Computed values

Task: estimate the r2SCAN result for HfTaSi2CGe3 [Cm].
Answer: mean distance d_avg of the 2 nearest atoms from the Ta site 2.079 Å